Calculated properties

[MS-PBEl] SrMg2Sn2(100) (No. 129), 4.7 Å film (remark: doubtful: it includes the strain energy of another functional's geometry): surface formation energy = 0.58 J/m²
[EV93] Cd3Hg2STe4(11-20) (No. 160), 9.0 Å film: E_vac − E_CBM = 3.58 eV
[DFT (r2SCAN)] MgPb2S2Se (No. 156), Cl atom occupying a Se lattice site, 1 in 4: substitution energy = -0.22 eV
[DFT (PBEsol)] neodymium dioxide(010) (No. 12), 8.0 Å film: theoretical energy gap = 0.21 eV
[DFT (LDA)] Sr4Ni4Sn2Si3Ge3 (No. 8) (remark: doubtful: it includes the strain energy of another functional's geometry): formation energy from the elements = -0.57 eV atom⁻¹
[DFT (r2SCAN)] MnFe3Ni3 (No. 160): lattice constant a = 2.552 Å, unit-cell parameter c = 43.47 Å
[DFT (r2SCAN)] SrCa2Zn2Ga2 (No. 166), neutral Ga self-interstitial, 28-atom cell, from the pure elements: ΔE_f = -0.22 eV
[DFT (r2SCAN)] Tl2TiO3(100) (No. 62), 12.6 Å film: surface formation energy = 0.30 J/m²
[HISS] Ga5AlN3As3(10-10) (No. 157), 5.3 Å film: theoretical E_g (direct) = 2.104 eV
[PET-MAD-S 1.6 (machine-learned potential)] Cd4Zn4S3Se5 (No. 156): Voigt–Reuss–Hill shear modulus = 20.44 GPa, Hill-averaged Young's modulus = 54.85 GPa, C11 = 84.36 GPa, C12 = 44.31 GPa, C13 = 38.96 GPa, C33 = 109.2 GPa
[hybrid DFT (HSE06)] Ni2GaS3 (No. 9), neutral S-on-Ni antisite (site 1 of 2), 36-atom cell, from the pure elements (remark: doubtful: it includes the strain energy of another functional's geometry): ΔE_f = 1.25 eV
[PET-OMat-S (machine-learned potential)] HfIrCoAl (F-43m) (remark: without LO-TO splitting): highest optical phonon frequency at Γ = 271 cm^-1
[DFT (PBEsol)] Cs3RbBr4F4 (No. 38): volume per atom = 29.1 Å3/atom
[OFR2] BaPtAuAs2 (Cmme), Sr substituting for Ba, 1 in 6 (remark: doubtful: it includes the strain energy of another functional's geometry): substitution energy = 0.22 eV
[DFT (PBEsol)] LaZrCu (No. 63): formation energy from the elements = -0.03 eV atom⁻¹
[r²SCAN+SOC] HfIrAl2 (Cmcm), (010) surface, 9.6 Å film: work function = 3.56 eV